DFT results

## YCo₃B₂ in No. 191, (101̄1)-oriented surface
RPBE results
Ead of H using RPBE: -0.77 eV

## TiAl₂Si in No. 139, (112)-oriented surface
RPBE results
Ead of H using RPBE: -0.04 eV
ΔE_ads(CH₃) at the RPBE level: 0.83 eV
difference in adsorption energy (H minus CH₃) calculated with the RPBE functional: -0.86 eV

## Ba5As3 in P63/mcm, (0001) surface
RPBE results
Ead of H using RPBE: -0.60 eV
ΔE_ads(CH₃) at the RPBE level: 0.24 eV
difference in adsorption energy (H minus CH₃) calculated with the RPBE functional: -0.84 eV

## HfNb₂Mo in No. 71
RPBE results
Ead of H using RPBE: -0.95 eV

## RaAg₂BiSb in No. 129, (112)-oriented surface
RPBE results
remark: relaxed again to a volume 8% larger than its try's
Ead of H using RPBE: 0.22 eV
Ead of S using RPBE: -0.24 eV
RPBE adsorption energy difference E_ads(H) − E_ads(S): 0.45 eV

## Th₃IrTe₂ in No. 12
RPBE results
Ead of H using RPBE: -0.54 eV
ΔE_ads(OH) at the RPBE level: -1.84 eV
difference in adsorption energy (H minus OH) calculated with the RPBE functional: 1.31 eV

## Zr3Fe2Si3 in Cmcm, (010) surface
RPBE results
Ead of H using RPBE: -0.33 eV

## FePd₆Au in No. 123, (112)-oriented surface
RPBE results
Ead of H using RPBE: -0.38 eV

## Pd₂CuH₂ in No. 139, (103)-oriented surface
RPBE results
Ead of H using RPBE: -0.18 eV

## PuIn7 in Fm-3m, (111) surface
RPBE results
Ead of H using RPBE: 0.17 eV

## Fe₂CoAl in No. 71, (112)-oriented surface
RPBE results
Ead of H using RPBE: -0.55 eV
ΔE_ads(OH) at the RPBE level: -0.46 eV
difference in adsorption energy (H minus OH) calculated with the RPBE functional: -0.09 eV

## DyNiSi₂ in No. 63, (131)-oriented surface
RPBE results
Ead of H using RPBE: -0.14 eV
ΔE_ads(CO) at the RPBE level: -1.40 eV
difference in adsorption energy (H minus CO) calculated with the RPBE functional: 1.26 eV

## MnCo₅Al₄ in No. 166, (112̄0)-oriented surface, slab: large
RPBE results
Ead of H using RPBE: -0.73 eV
Ead of S using RPBE: -2.12 eV
RPBE adsorption energy difference E_ads(H) − E_ads(S): 1.39 eV

## delta-molybdenum mononitride in No. 186, (101̄0)-oriented surface
RPBE results
Ead of H using RPBE: -0.52 eV

## Dy₃Co₂In₂ in No. 65, (010)-oriented surface
RPBE results
Ead of H using RPBE: -0.60 eV

## Mn2ZnN in Cmcm, (001) surface
RPBE results
Ead of H using RPBE: -0.12 eV

## Fe₂CoAl₄ in No. 139, (101)-oriented surface
RPBE results
Ead of H using RPBE: -0.65 eV
ΔE_ads(CH₃) at the RPBE level: 0.45 eV
difference in adsorption energy (H minus CH₃) calculated with the RPBE functional: -1.10 eV

## Bi₂MgO₄ in No. 12, (001)-oriented surface
RPBE results
remark: relaxed again to a volume 13% larger than its try's
Ead of H using RPBE: 0.84 eV

## L12 lanthanum tristannide, (111)-oriented surface
RPBE results
Ead of H using RPBE: 0.52 eV
ΔE_ads(OH) at the RPBE level: -0.62 eV
difference in adsorption energy (H minus OH) calculated with the RPBE functional: 1.15 eV

## iron mononitride in No. 216, (110)-oriented surface
RPBE results
remark: relaxed again to a volume 12% smaller than its try's
Ead of H using RPBE: -0.05 eV

## chromium diantimonide in No. 58, (101)-oriented surface, slab: large
RPBE results
Ead of H using RPBE: 0.25 eV

## Ta₂ReOs in No. 225, (110)-oriented surface
RPBE results
Ead of H using RPBE: -0.875 eV

## InMo3Se3 in P63/m, (10-10) surface
RPBE results
remark: relaxed again to a volume 13% larger than its try's
Ead of H using RPBE: 0.57 eV

## Hf₂Zr₃N₄ in No. 164, (101̄3)-oriented surface
RPBE results
Ead of H using RPBE: -1.27 eV